DFT results

Task: estimate the r²SCAN+rVV10 result for amorphous Si₃N₄ with 4.3 F and 4.3 NH per nm², with adsorbed AlCl₃ (non-dissociative adsorption, θ = 0.86 nm⁻²) (remark: one small patch, and a learned potential made the glass; the surface is metastable, as it has a lower form).
Answer: closest bonding distance of adsorbate Al to surface N 1.96 Å, length of the shortest N-H···Cl H-bond, measured from the surface H atom to the acceptor 2.30 Å and largest change in d(Al–Cl) from the free to the adsorbed molecule 0.069 Å

Q: What does vdW-DF2 give for AlMe2(OiPr) adsorbed on TiN(111), with a full layer of NH in the places of the next N (non-dissociative adsorption, θ = 1.08 nm⁻²) (remark: an idealized termination)?
A: The closest bonding distance of adsorbate Al to surface N is 2.06 Å.

Q: What does r²SCAN+rVV10 give for AlMe2Cl adsorbed on θ-TaN(0001), with a full layer of NH in the places of the next N (non-dissociative adsorption, θ = 1.12 nm⁻²) (remark: an idealized termination)?
A: The closest bonding distance of adsorbate Al to surface N is 1.99 Å, the length of the shortest N-H···Cl H-bond, measured from the surface H atom to the acceptor is 2.49 Å, the largest change in d(Al–Cl) from the free to the adsorbed molecule is 0.123 Å and the largest change in d(Al–C) from the free to the adsorbed molecule is 0.043 Å.